DFT results

Formula	Symmetry	System	Method	Result
Ba4Zn3Ge	Pmm2	neutral Zn-on-Ge antisite, 32-atom cell	r²SCAN+SOC	density of states within about 0.4 eV of the Fermi level 0.829 states/eV per atom
MgCd$_{2}$ZnTe$_{3}$S	Cm, no. 8	-	LDA	hole mass (harmonic mean over directions) 0.244 m_e